Computed values

hydroxyl-terminated wurtzite ZnO(0001) with bridging OH at a surface density of 5.6 nm⁻², surface Zn atom (bonded to 4 O; 1.3 Å below the adsorbate-free surface's top heavy atom; one of 2 alike) beside intact adsorbed Cl2, adsorption density 0.92 nm⁻² by PBEsol ΔSCF on r2SCAN+rVV10 geometries (remark: its lab check passed, but had no case like this; the slab has an unscreened polarization field; partly dissociated, with a bond stretched by over 18%; the slab's own field lowers the top's lines by roughly 0.2 eV against the substrate's; its calibration, in a metal, may not carry over; at best metastable, as a reacted form is lower; a bond of the surface opens) → Zn 2p3/2 BE (vs. E_vac of the adsorbate-free surface, one-point calibration to experiment) 1024.58 eV